vacuum-separated Hf0.5Zr0.5O2 (011) slab containing 8 cation planes and constructed from the non-centrosymmetric orthorhombic structure (space group Pca2_1), polar axis c, Hf and Zr in alternate planes, with 1 HCl taken up on each face per 37 Å² cell / r2SCAN on r2SCAN+rVV10 geometries (remark: not checked against measurements; includes the effect of the field from its faces' net charge; it may have no barrier to the lower form; rough, as the bare film leaves this phase; only metastable) / energy change from the bare film (per HCl taken up, negative if favorable) -1.247 eV